crystal & space group & case & functional & energy relative to the unstrained cell [meV/atom] & shear stress [GPa] \\
\hline
trigonal ordered W$_{0.5}$Mo$_{0.5}$Al$_{5}$ & P312, no. 149 & +2.25% shear, axes [11$\bar{2}$0] and [1$\bar{1}$00] & PET-OMAD-S (machine-learned potential) & 2.071 & 1.998 \\